According to r²SCAN, Rb4SeTe (space group R-3m) has a Voigt–Reuss–Hill shear modulus of 5.84 GPa, a Young's modulus E in the Hill approximation of 15.36 GPa, an elastic constant C11 of 21.06 GPa, an elastic constant C12 of 9.93 GPa, an elastic constant C13 of 10.25 GPa and an elastic constant C33 of 21.53 GPa.

At the WC level, the neutral Ca vacancy (V_Ca) in cotunnite-type CaH2 (space group Pnma) (24-site supercell, μ_Ca at the Ca-rich limit) shows an E_form of 4.2 eV.

According to LDA, a two-dimensional (2D) nanosheet of Mo3S2Se4 (remark: doubtful) has a VBM depth below vacuum of 5.4 eV.

According to PET-OMat-S (machine-learned potential), IrFeCaP2 (space group I-4m2) has a volume per atom of 15 A^3/atom.